First-principles data

Formula	System	Functional	Remark	Result
Si28B6P4O75 glass (a borophosphosilicate with Si, B and P in the atomic proportions 14:3:2)	one NH3 molecule, at one cell's lowest site, centred 2.27 Å from the nearest atom of the undisturbed glass, closest contact N to B 1.67 Å, at rest	r2SCAN+rVV10	the glass is a bond-switching model	Bader charge of the molecule 0.07 e; longest bond length in the molecule 1.025 Å; largest displacement of an atom of the glass 0.53 Å; strain energy of the glass 1.43 eV
SiO2 in a low-density amorphous state	one CO2 molecule, at one cell's lowest site, centred 2.93 Å from the nearest atom of the undisturbed glass, closest contact C to O 2.94 Å, at rest	r2SCAN+rVV10	the glass is a bond-switching model	Bader charge of the molecule -0.01 e; longest bond length in the molecule 1.171 Å; largest displacement of an atom of the glass 0.10 Å; strain energy of the glass 0.01 eV
amorphous Si42C10O64 cell representing H-free SiOC with 9 at.% C	one HCl molecule, at one cell's bottleneck, in a ring of 12 Si, 1 C and 11 O atoms, centred 2.72 Å from the nearest atom of the undisturbed glass, closest contact H to O 1.94 Å, at the transition state	r2SCAN+rVV10	the glass is a bond-switching model; for the intact gas, which may also react with the glass; the top is approximate, as no saddle converged	Bader charge of the molecule -0.01 e; bond length in the molecule 1.286 Å; largest displacement of an atom of the glass 0.09 Å; strain energy of the glass 0.04 eV
vitreous Si2N2O	one triplet O2 molecule, at one cell's bottleneck, in a ring of 6 Si, 5 N and 1 O atoms, centred 1.85 Å from the nearest atom of the undisturbed glass, closest contact O to N 2.36 Å, at the transition state	r2SCAN+rVV10	a learned potential made the glass; the search can miss sites where the gas takes an electron or reacts; for the intact gas, which may also react with the glass	Bader charge of the molecule -0.23 e; share of the free molecule's spin that stays on it 0.89; bond length in the molecule 1.240 Å; largest displacement of an atom of the glass 0.48 Å; strain energy of the glass 1.11 eV
vitreous Ga2O3	one H2 molecule, at one cell's lowest site, centred 2.31 Å from the nearest atom of the undisturbed glass, closest contact H to O 2.18 Å, at rest	r2SCAN+rVV10	a learned potential made the glass; for the intact gas, which may also react with the glass; a lower site may be missing	Bader charge of the molecule -0.01 e; bond length in the molecule 0.745 Å; largest displacement of an atom of the glass 0.20 Å; strain energy of the glass 0.07 eV
organosilicate glass (SiCOH) with two methyl groups to three Si (modelled as Si27C18O45H54)	one HF molecule, at one cell's lowest site, centred 2.61 Å from the nearest atom of the undisturbed glass, closest contact H to O 1.69 Å, at rest	r2SCAN+rVV10	the glass is a bond-switching model	Bader charge of the molecule -0.05 e; bond length in the molecule 0.955 Å; largest displacement of an atom of the glass 0.22 Å; strain energy of the glass 0.06 eV
vitreous Al3O3N	one H2 molecule, at one cell's lowest site, centred 2.21 Å from the nearest atom of the undisturbed glass, closest contact H to Al 2.21 Å, at rest	r2SCAN+rVV10	a learned potential made the glass; for the intact gas, which may also react with the glass	Bader charge of the molecule -0.03 e; bond length in the molecule 0.747 Å; largest displacement of an atom of the glass 0.22 Å; strain energy of the glass 0.08 eV
amorphous SiCN:H dielectric whose H atomic fraction is 21% (represented by Si46N32C26H28)	one CH4 molecule, at one cell's bottleneck, in a ring of 8 Si, 4 C and 4 N atoms, centred 1.51 Å from the nearest atom of the undisturbed glass, closest contact H to H 1.81 Å, at the transition state	r2SCAN+rVV10	the glass is a bond-switching model; for the intact gas, which may also react with the glass	Bader charge of the molecule -0.04 e; longest bond length in the molecule 1.094 Å; largest displacement of an atom of the glass 0.64 Å; strain energy of the glass 1.02 eV
methylated silica glass (SiCOH) with three Si atoms per methyl group (simulation cell Si30C10O55H30)	one CH4 molecule, at one cell's bottleneck, centred 1.16 Å from the nearest atom of the undisturbed glass, closest contact H to H 2.15 Å, at the transition state	r2SCAN+rVV10	the glass is a bond-switching model	Bader charge of the molecule 0.00 e; longest bond length in the molecule 1.092 Å; largest displacement of an atom of the glass 1.74 Å; strain energy of the glass 0.68 eV
organosilicate glass (SiCOH) with CH2 as a quarter of its bridges (modelled as Si32C16O48H32)	one Cl2 molecule, at one cell's lowest site, centred 2.85 Å from the nearest atom of the undisturbed glass, closest contact Cl to H 2.42 Å, at rest	r2SCAN+rVV10	the glass is a bond-switching model; for the intact gas, which may also react with the glass	Bader charge of the molecule -0.05 e; bond length in the molecule 2.008 Å; largest displacement of an atom of the glass 0.20 Å; strain energy of the glass 0.03 eV
vitreous HfSiO4	one triplet O2 molecule, at one cell's lowest site, centred 2.65 Å from the nearest atom of the undisturbed glass, closest contact O to O 2.74 Å, at rest	r2SCAN+rVV10	a learned potential made the glass; the search can miss sites where the gas takes an electron or reacts	Bader charge of the molecule -0.02 e; share of the free molecule's spin that stays on it 0.99; bond length in the molecule 1.223 Å; largest displacement of an atom of the glass 0.07 Å; strain energy of the glass 0.03 eV
amorphous Si36F8O68 representing fluorosilicate glass (SiOF) with 7 at.% F	one N2 molecule, at one cell's bottleneck, centred 2.49 Å from the nearest atom of the undisturbed glass, closest contact N to F 2.69 Å, at the transition state	r2SCAN+rVV10	the glass is a bond-switching model	Bader charge of the molecule 0.00 e; bond length in the molecule 1.112 Å; largest displacement of an atom of the glass 0.64 Å; strain energy of the glass 0.13 eV
a-SiBCN containing 8 at.% H (Si28B24N54C8H10 cell)	one CO molecule, at one cell's bottleneck, in a ring of 8 Si, 3 B and 11 N atoms, centred 2 Å from the nearest atom of the undisturbed glass, closest contact O to H 2.20 Å, at the transition state	r2SCAN+rVV10	the glass is a bond-switching model; for the intact gas, which may also react with the glass	Bader charge of the molecule -0.06 e; bond length in the molecule 1.139 Å; largest displacement of an atom of the glass 0.28 Å; strain energy of the glass 0.27 eV
vitreous AlN	one H2 molecule, at one cell's bottleneck, in a ring of 3 Al and 3 N atoms, centred 1.78 Å from the nearest atom of the undisturbed glass, closest contact H to Al 1.76 Å, at the transition state	r2SCAN+rVV10	a learned potential made the glass; for the intact gas, which may also react with the glass	Bader charge of the molecule -0.19 e; bond length in the molecule 0.752 Å; largest displacement of an atom of the glass 0.23 Å; strain energy of the glass 0.68 eV
amorphous ZrO2	one H2O molecule, at one cell's lowest site, centred 2.34 Å from the nearest atom of the undisturbed glass, closest contact H to O 1.57 Å, at rest	r2SCAN+rVV10	a learned potential made the glass; for the intact gas, which may also react with the glass	Bader charge of the molecule -0.01 e; longest bond length in the molecule 1.024 Å; largest displacement of an atom of the glass 0.22 Å; strain energy of the glass 0.44 eV
hydrogenated silicon nitride glass (SiN:H, H atomic fraction 20%) represented by Si44N62H26	one HF molecule, at one cell's bottleneck, in a ring of 8 Si and 8 N atoms, centred 1.42 Å from the nearest atom of the undisturbed glass, closest contact H to N 1.31 Å, at the transition state	r2SCAN+rVV10	the glass is a bond-switching model; for the intact gas, which may also react with the glass; one of the path's saddles is unconfirmed, so the barrier may be too low	Bader charge of the molecule -0.15 e; bond length in the molecule 1.058 Å; largest displacement of an atom of the glass 1.46 Å; strain energy of the glass 0.55 eV